First-principles data

Task: estimate the DFT (PBEsol) result for Ni in Fm-3m (fully relaxed (111)[1-10] shear deformation).
Answer: μ_tot per 1-atom cell (shear strain γ = 14%) 0.61 Bohr magnetons, μ_tot per 1-atom cell (shear strain γ = 15.8%) 0.61 Bohr magnetons and μ_tot per 1-atom cell (shear strain γ = 17.5%) 0.60 Bohr magnetons